DFT results

With DD-RSH-CAM, we obtain for an oxygen-site vacancy (V_O) in Ti7LiCs3O16 (P1) (Wyckoff site 1a, x = 0.15, y = 0.44, z = 0.23) (remark: further charges may be stable) a transition level above valence band (+2/+1) of 4.20 eV and a transition level below conduction band (+2/+1) of 2.07 eV.